Computed values

compound	symmetry	method	electronic density of states near the Fermi level (within about 0.4 eV) [states/eV per atom]	largest local magnetic moment (spin contribution) [Bohr magnetons]
hexagonal IrCo3	P-6m2, no. 187	r2SCAN	0.867	1.892